First-principles data

formula; space group; system; functional; remark; result
scheelite-type CaWO4; -; N on the O site (NO); r2SCAN with HSE06 band edges; -; "(3+/2+) charge transition level above the VBM 0.78 eV; (3+/2+) charge transition level below the CBM 4.91 eV; (2+/1+) charge transition level above the VBM 1.51 eV; (2+/1+) charge transition level below the CBM 4.17 eV; (1+/0) charge transition level above the VBM 1.73 eV; (1+/0) charge transition level below the CBM 3.96 eV"
cubic Mg3Si6P8; No. 212; H in an interstitial position (H_{i}), in the growth environment that most promotes this defect; r2SCAN with HSE06 band edges; -; formation energy for EF in the middle of the band gap 1.15 eV
triclinic Y4Zr3O12; No. 2; vacant Zr site (VZr), Wyck. 2i, x/a = 0.15, y/b = 0.6, z/c = 0.33; r2SCAN with HSE06 band edges; -; "unpaired-electron count n_unp at a net charge of +4 2; unpaired-electron count n_unp at a net charge of +3 1; unpaired-electron count n_unp at a net charge of +2 0.00; unpaired-electron count n_unp at a net charge of +1 1; unpaired-electron count n_unp at a net charge of 0 0.00; unpaired-electron count n_unp at a net charge of -1 1"
rhombohedral CdAl4Sb4S (11-20); No. 160; terminated by CdAl4Sb4S over CdAl4Sb4S, from the bulk band edges; HSE06; -; electron affinity 3.85 eV
rhombohedral Ag3VSe3S; No. 160; H in an interstitial position (H_{i}); r2SCAN+rVV10 with HSE06 band edges; further charges may be stable; unpaired-electron count n_unp at a net charge of 0 1
zinc-blende CdTe; -; Cl-P pair (ClTe–PTe); HSE06; the host may rearrange around Cl_Te–P_Te(+2); total magnetization for charge state q = +2 0 μ_B
La0.625Bi0.375VO4; No. 141; random substitutional alloy; HSE06; -; calculated band gap 4.41 eV
molybdenite (MoS2); No. 194; P-Ta pair (PS–TaMo); HSE06; shallow levels aren't counted; "upper limit of the stable charge-state range 0 e; most negative stable charge state -2 e"
rhombohedral IrO3 (11-20); No. 167; terminated by 3 O over 2 Ir; r2SCAN; -; surface formation energy 0.95 J/m2
tetragonal Sc4O5 (110); No. 87; terminated by a half-occupied layer of O over Sc and O; r2SCAN; -; workfunction 3.00 eV
cubic TiFeIrAl; No. 216; Ge on the Al site (GeAl), in the growth environment that most promotes this defect; r2SCAN with HSE06 band edges; -; formation energy for EF in the middle of the band gap 0.84 eV
ferroelectric orthorhombic HfO2; -; La-Mg pair (LaHf–MgHf); HSE06; "the host may rearrange around La_Hf–Mg_Hf(+2); shallow levels aren't counted"; upper limit of the stable charge-state range 2 e
anatase TiO2; I41/amd; F on O's site next to N on O's site; HSE06; "F_O–N_O(+8) may not be converged; F_O–N_O(+6) has rearranged away from the named sites; F_O–N_O(+6) may not be converged"; "(8+/6+) charge transition level above the VBM 0.82 eV; (8+/6+) charge transition level below the CBM 2.83 eV"
α-PdBi2 (001); No. 12; terminated by Bi over Bi and Pd; r2SCAN; -; Δz of surface Bi (positive away from the slab center) -0.12 Å
rhombohedral CdGa4As4Se; No. 160; Si on the Ga site (SiGa), 3a position with (x, y, z) = (0, 0, 0.4); HSE06; -; "(1+/0) charge transition level above the VBM 1.11 eV; (1+/0) charge transition level below the CBM 0.00 eV"
thortveitite-type Mn2As2O7 (010); -; terminated by Mn over 2 O; r2SCAN+U; -; Δz of surface Mn (positive away from the slab center) -0.29 Å
tetragonal Ag2CuSbS4 (110); No. 121; terminated by a half-occupied layer of Ag2S2 over CuSbS2; r2SCAN; -; surface formation energy 0.33 J/m2
tetragonal AgCuIn2S4; No. 121; vacant S site (VS); r2SCAN with HSE06 band edges; further charges may be stable; "(2+/0) charge transition level above the VBM 0.11 eV; (2+/0) charge transition level below the CBM 0.97 eV"
diamond-cubic Ge; No. 227; As–vacancy pair (E center) (AsGe–VGe); r2SCAN; -; "binding energy for As_{Ge} (q = +1) + Va_{Ge} (q = -1) -> (As_{Ge}–Va_{Ge}) (q = 0) (positive = bound) 0.93 eV; binding energy for As_{Ge} (q = +1) + Va_{Ge} (q = -2) -> (As_{Ge}–Va_{Ge}) (q = -1) (positive = bound) 1.11 eV; binding energy for As_{Ge} (q = +1) + Va_{Ge} (q = -3) -> (As_{Ge}–Va_{Ge}) (q = -2) (positive = bound) 1.30 eV"
tetragonal CrMoO4F (100); No. 129; terminated by O over CrMoO2F; r2SCAN+U; -; Δz of surface O (positive away from the slab center) -0.06 Å
orthorhombic Sb2O3; No. 56; Sn on the Sb site (SnSb); r2SCAN with HSE06 band edges; -; "(0/1-) charge transition level above the VBM 0.99 eV; (0/1-) charge transition level below the CBM 2.20 eV"
triclinic KSb2Se4 (001); No. 2; terminated by Sb over Se, from the bulk band edges; r2SCAN+rVV10; -; electron affinity 3.50 eV
A-La2O3; -; Ti on the La site (TiLa); r2SCAN with HSE06 band edges; -; "E_ZPL (hole capture, initial charge 0) 4.24 eV; structural relaxation energy after a defect of charge 0 captures a hole 1.28 eV; mean phonon energy Eph for capture of a hole by the 0 charge state 67 meV; lower-bound Huang-Rhys factor for capture of a hole by the defect with charge 0 19.1; classical hole capture barrier from the configuration coordinate diagram (initial charge 0) 1.72 eV; Eem (radiative h⁺ capture, initial charge 0) 2.96 eV"
luzonite-type InGa3P4; P-43m; interstitial P; r2SCAN with HSE06 band edges; -; "(3+/1+) charge transition level above the VBM 0.14 eV; (3+/1+) charge transition level below the CBM 1.91 eV; (1+/0) charge transition level above the VBM 0.63 eV; (1+/0) charge transition level below the CBM 1.42 eV; (0/1-) charge transition level above the VBM 1.36 eV; (0/1-) charge transition level below the CBM 0.69 eV"